First-principles data

Ti6RhNi5 [C2/m, #12], (100) surface plane, 6.4 Å thin film | BEEF-vdW | mean density of states in a window of roughly ±0.2 eV centred on EF 1.313 states/eV per atom
Hf6RhSn2 [P-62m, #189], neutral Hf(Sn), pure-element reservoirs, 27-atom supercell | MS0 (remark: doubtful: it includes the strain energy of another functional's geometry) | defect formation energy 1.52 eV
InGaNAs [Cm, #8] | r2SCAN+rVV10 (remark: doubtful: it includes the strain energy of another functional's geometry) | ΔHf -0.08 eV per atom
Au2Zn2In [I4/mmm, #139], neutral Zn(In), 25-site supercell | r2SCAN meta-GGA | mean density of states in a window of roughly ±0.4 eV centred on EF 0.315 states/eV per atom
MgPdGa [P-62m], (10-10) surface, 21.3 Å film | SOGGA (remark: doubtful: it includes the strain energy of another functional's geometry) | surface formation energy 1.27 J/m^2
Ti2InN [R3m], (11-20) surface, 9.1 Å film | r2SCAN meta-GGA | E_vac − EF 3.49 eV
HgZnTe2 [I-42d], (110) surface, 11.1 Å film | HSE12s | computed band-gap energy 1.76 eV
Sc3CuAl2 [P4/mmm, #123], (101) surface plane, 12.3 Å thin film | HSE06 hybrid DFT | mean density of states in a window of roughly ±0.2 eV centred on EF 0.395 states/eV per atom